We ran MS0 on monoclinic Fe1 Ge1 Sc1 Si1 Zr1 (space group Cm) (remark: doubtful: it includes the strain energy of another functional's geometry) and found that its E_form is -0.68 eV/atom. When Cr substituting for Ca in CaGe2O5 (space group P-1) (1 in 4) is calculated with DFT-LDA (remark: doubtful: it includes the strain energy of another functional's geometry), the energy of substitution is 5.58 eV. We ran HISS on tetragonal Co4 Ga3 Ta1 (space group I4/mmm) and found that its total magnetic moment per atom is 0.47 Bohr magnetons per atom. We ran HSE03 on the (100) surface of Cs2MgI4 (space group I4/mmm) (8.7 Å film) and found that its IP is 5.47 eV. When a (001) film of CoRh2Te4 (about 12 Å thick (on the ordered crystal's own axes)) is calculated with DFT (PBEsol), the WF is 4.65 eV. When an As-for-P substitution in tetragonal Co1 Fe1 P2 Pd2 (space group P-4m2) (1-in-8 replacement) is calculated with mBEEF, the average DOS within approximately ±0.4 eV of the Fermi level is 0.552 states/eV per atom. We ran r2SCAN meta-GGA on the (100) surface of Ta8Pt (space group I4/mmm) (9.6 Å film) and found that its average DOS within approximately ±0.2 eV of the Fermi level is 1.040 states/eV per atom. When a Se-for-Br substitution in zinc blende LiBr (1-in-27 replacement) is calculated with DD-r²SCANH (remark: doubtful), the calculated widest DOS gap near the Fermi level E_F is 3.629 eV. Experiment gives undoped LiBr (rock salt, Fm-3m) a band gap of 7.6 eV (mostly low-temperature values). When hexagonal B4 Cr1 Ta1 (space group P6/mmm) is calculated with DFT (PBEsol), the a is 3.057 Å and the lattice parameter c is 6.131 Å. We ran PBEsol+DMFT on the (110) surface plane of half-Heusler ZrNiBi (4.4 Å thick) and found that its largest local d moment surviving at long times in the paramagnet is 0.044 μ_B, its largest instantaneous d-shell magnetic moment is 1.012 μ_B and its effective mass enhancement is 1.041. When Mo substituting for Ag in AgGaTe2 (space group I-42d) (1 in 8) is calculated with DFT (PBEsol), the energy of substitution is 2.95 eV. When tetragonal Al4 Fe5 W1 (space group P4/mmm) is calculated with EAM (force field), the second-order elastic constant C44 is 64.87 GPa, the Poisson's ratio ν_H in the Hill approximation is 0.293, the longitudinal wave velocity of the polycrystalline aggregate is 4.360 km/s, the transverse elastic wave velocity in the polycrystal is 2.359 km/s and the θ_D from elastic constants is 328.4 K. When the neutral In vacancy (site 3 of 4) in triclinic As3 Ga2 In4 Sb3 (space group P1) (36-atom cell, μ_i = μ_i(pure element)) is calculated with DFT-LDA (remark: doubtful: it includes the strain energy of another functional's geometry), the E_form is 3.14 eV. We ran r2SCAN meta-GGA on tetragonal Al1 Fe8 (space group I4/mmm) and found that its average DOS within approximately ±0.4 eV of the Fermi level is 0.696 states/eV per atom, its electron spin polarization in an energy window around E_F is -49.10 % and its maximum atom-resolved spin moment is 2.720 μ_B. When the (100) surface plane of tetragonal In1 Mg2 Pt1 Sr1 (space group I4mm) (10.9 Å thick) is calculated with r2SCAN meta-GGA, the surface formation energy is 0.84 J m-2. We ran DFT (PBEsol) on the (010) surface plane of orthorhombic Co2 La1 Y1 (space group Amm2) (4.0 Å thick) and found that its WF is 2.85 eV. We ran r2SCAN meta-GGA on Pb substituting for As (next to 6 Hf) in Hf3ZrBi2As2 (space group P3m1) (1 in 8) and found that its a is 3.979 Å, its lattice parameter c is 13.43 Å, its average distance from the dopant site to its 6 nearest neighbors is 2.866 Å and its relative variation of the volume per atom is 1.926 %. We ran HSE06 hybrid DFT on the neutral Rh vacancy in trigonal Ca1 O6 Rh2 (space group P-31m) (supercell of 27 atoms) and found that its average DOS within approximately ±0.4 eV of the Fermi level is 0.019 states/eV per atom, its net spin magnetization integrated over the cell is 15 μ_B and its maximum atom-resolved spin moment is 1.195 μ_B. We ran HSE06 hybrid DFT on a Se-for-Cl substitution (6-fold site) in tetragonal Cl2 Rb1 (space group I4/mmm) (1-in-20 replacement) (remark: doubtful: the cell's symmetry or starting geometry may have kept it from a lower structure) and found that its calculated gap between the highest occupied and lowest unoccupied levels is 1.075 eV. We ran DFT-LDA on the (010) surface plane of monoclinic As1 In3 S3 (space group Cm) (4.0 Å thick) and found that its calculated E_g (direct) is 1.408 eV. We ran r2SCAN meta-GGA on triclinic Ga5 In1 P3 Sb3 (space group P1) and found that its a is 4.151 Å, its unit-cell edge length b is 7.188 Å and its lattice parameter c is 10.97 Å. When the (100) surface plane of orthorhombic Ag2 S3 Si1 (space group Cmc2_1) (5.7 Å thick) is calculated with HSE12s, the IP is 6.41 eV. When the (100) surface plane of tetragonal Bi1 N1 Pr2 (space group P4/nmm) (4.6 Å thick) is calculated with DFT (PBEsol), the calculated bandgap energy is 0.00 eV. When the (110) surface plane of monoclinic O8 Pd3 Zn2 (space group C2/m) (10.0 Å thick) is calculated with MACE-MPA-0 (machine-learned potential), the surface formation energy is 0.95 J m-2. When the (010) surface plane of orthorhombic Fe7 Mn1 (space group Cmmm) (5.9 Å thick) is calculated with DFT (PBEsol) (remark: doubtful), the WF is 5.04 eV. We ran HSE06 hybrid DFT on triclinic Ag1 Au3 Cu4 Pt6 (space group P1) (remark: doubtful: it includes the strain energy of another functional's geometry) and found that its E_form is -0.07 eV/atom. We ran r²SCAN+D3(BJ)-ATM+SOC on the (110) surface plane of tetragonal C1 Hf2 N2 Nb1 (space group I4mm) (11.2 Å thick) and found that its calculated bandgap energy is 0.00 eV. When BaMnP2Se8 (space group P-3) is calculated with HSE06 hybrid DFT, the maximum atom-resolved spin moment is 3.807 μ_B. We ran r²SCAN+rVV10 on triclinic ordered SiSe0.5S0.5 (space group P1) and found that its D_calc is 2.974 g/cm^3, its average distance from each atom to its closest neighbor is 2.191 Å, its a is 5.205 Å, its unit-cell edge length b is 5.221 Å, its lattice parameter c is 7.153 Å and its mean nearest-neighbour (NN) distance of selenium for a coordination number of 2 is 2.298 Å. We ran rVV10 on N substituting for C in Nb2CSSe (space group P3m1) (1 in 7) and found that its average DOS within approximately ±0.4 eV of the Fermi level is 0.304 states/eV per atom. When orthorhombic Cr1 V11 (space group Cmmm) is calculated with DFT (PBEsol), the mean atomic volume is 12.8 Å^3/atom. We ran r2SCAN meta-GGA on the neutral Cu vacancy in tetragonal Cu1 Nb3 (space group P4/nmm) (supercell of 32 atoms) and found that its average DOS within approximately ±0.4 eV of the Fermi level is 0.884 states/eV per atom.